Calculated properties

Crystal; Space group; Functional; Calculated band gap [eV]
Ni₄IrCo₃; No. 123; PBEsol+DMFT; 0.00